Calculated properties

1. Cd₄SSeTe₂ (space group P4̄2m): PET-MAD-S 1.6 (machine-learned potential) bulk elastic modulus 44 GPa
2. In2Ga2AsP2Sb (space group P2), -1% biaxial strain in the (100) plane: MACE-MPA-0 (machine-learned potential) energy relative to the unstrained structure 1.212 meV per atom, mean biaxial stress (tension positive) -0.730 GPa
3. TiW (space group Pmm2): r2SCAN E<sub>form</sub> 0.06 eV per atom
4. AuPt<sub>2</sub>Hf (space group P4/mmm), on the lattice of HfPt2Ni: HSE06 calculated band gap 0.00 eV
5. VSiSb (space group P4/nmm), on the lattice of NbSiSb: LDA near-Fermi-level density of states (DOS, window half-width ≈ 0.2 eV) 0.352 states/eV per atom
6. rutile (titanium dioxide), +3.6% shear strain between [110] and [001]: LDA energy relative to the unstrained structure 5.168 meV per atom, shearing stress 4.561 GPa
7. BiLu<sub>2</sub>AsO<sub>8</sub> (space group C2), +2.4% biaxial strain in the (001) plane: PBEsol (remark: doubtful: the cells may differ in a second way, such as a distortion that only some of them made, so their differences needn't come from the stated change; without LO-TO splitting) highest phonon wavenumber at q = 0 (without LO–TO splitting) 758 cm^-1
8. PtRhWV (space group Pmmm): HSE12s lowest zone-center optical phonon frequency (negative if imaginary) 119.8 cm^-1
9. barium metaniobate (space group C2/m): SCAN (remark: doubtful: it includes the strain energy of another functional's geometry) E<sub>form</sub> -3.01 eV per atom
10. Ir<sub>2</sub>TiY (space group P4/mmm): r2SCAN+D3(BJ) E<sub>form</sub> -0.91 eV per atom
11. NbAuAl2 (space group P4/mmm), on the lattice of NbRhAl2: MS0 near-Fermi-level density of states (DOS, window half-width ≈ 0.2 eV) 0.303 states/eV per atom, average band velocity magnitude at E<sub>F</sub> 6.471 10⁵ m/s
12. Ge<sub>3</sub>Si<sub>2</sub>C (space group I-4m2), +1% biaxial strain in the (001) plane, other dimensions held: LDA calculated band gap 0.00 eV
13. NiAu<sub>2</sub>Ba (space group R-3m): PBEsol electrical resistivity at 300 K 16.3 uOhm cm
14. LaYV2O8 (space group I-4m2): r2SCAN length of lattice vector a 7.303 Å, lattice constant c 6.412 Å, D<sub>calc</sub> 4.445 g cm⁻³, average nearest-neighbor distance ⟨d<sub>NN</sub>⟩ 1.823 Å, min. La–1NN distance 2.415 Å, distance from La to its farthest first-shell neighbor 2.540 Å
15. ZnRuCa<sub>2</sub>O<sub>6</sub> (space group I4/m), on the lattice of Sr2RuZnO6: HSE06 maximum local spin moment 1.222 μ_B
16. MgCd<sub>2</sub>Se<sub>2</sub>Te (space group P3m1): r2SCAN D<sub>calc</sub> 4.889 g cm⁻³, average nearest-neighbor distance ⟨d<sub>NN</sub>⟩ 2.645 Å, length of lattice vector a 4.412 Å, lattice constant c 10.77 Å, mean distance d<sub>avg</sub> of the 4 nearest atoms from the Mg site 2.703 Å
17. RhKO<sub>2</sub> (space group P-3m1): HSE06 calculated minimum direct energy gap 3.602 eV
18. Al<sub>3</sub>PAsSb (space group P3m1): r2SCAN directionally averaged hole effective mass (harmonic mean) 0.267 mₑ
19. MnSrCs<sub>2</sub>I<sub>5</sub>Br (space group I4mm): HSEsol cell volume per atom 42.4 Å³ per atom
20. WTi<sub>3</sub> (space group Immm): HSEsol+SOC calculated band gap 0.00 eV
21. PdPtRuNb (space group Pmmm): SCAN (remark: doubtful: it includes the strain energy of another functional's geometry) E<sub>form</sub> -0.52 eV per atom
22. Mg2Cd2Hg2TeS5 (space group C2), +3% uniaxial strain along [010], other dimensions held: HSE06 (remark: without LO-TO splitting) highest phonon wavenumber at q = 0 (without LO–TO splitting) 327 cm^-1
23. Cd2Mg4SOTe4 (space group C2): LDA effective mass of electrons 0.13 mₑ
24. RuNbAs (space group F-43m): LDA lowest zone-center optical phonon frequency (negative if imaginary) 206.1 cm^-1